{"compound": "monoclinic HfO2", "space_group": "P21/c", "system": "interstitial Mo, charge +3, spin 1/2, about C1 symmetry, nucleus: Mo with 7 O at 2.03 to 2.29 Å and 1 Hf at 2.50 Å, part of the defect and with the most spin", "method": "HSE06", "remark": "not checked against measurements; the sign means little, as η is near 1", "quadrupole coupling constant e²qQ/h of ⁹⁵Mo [MHz]": -9.05, "asymmetry of the EFG tensor": 1}